In2GaAlAs4 (P3m1), Si substituting for Al, 1 in 4 by DFT (LDA) (remark: doubtful: it includes the strain energy of another functional's geometry) => substitution energy E<sub>sub</sub> 1.5 eV
Ti<sub>2</sub>VO<sub>6</sub> (C222, #21), substitutional palladium on the vanadium site, sublattice concentration 1/4 by DFT-PBEsol => substitution energy E<sub>sub</sub> 5.0 eV